First-principles data

With r2SCAN meta-GGA, we obtain for tetragonal AlCuBr4 in #82 (on the lattice of CuGaBr4) a Hill shear modulus of 7.23 GPa, a modulus of elasticity (Hill average) of 17.49 GPa, an elastic modulus C11 of 15.66 GPa, an elastic modulus C12 of 2.69 GPa and an elastic modulus C13 of 9.77 GPa.
With r2SCAN meta-GGA, we obtain for orthorhombic TaScN2O in #69 a cell volume per atom of 11.7 Å^3/atom.
With HSE06 hybrid DFT, we obtain for monoclinic MgSr2O2I2 in #12 (+1% biaxial strain in the (001) plane) a cell volume per atom of 25.5 Å^3/atom.
Calculations on D024 TiPt3 in P63/mmc (+2% biaxial strain in the (0001) plane, other dimensions held) with r2SCAN-L yield a calculated E_gap of 0.00 eV.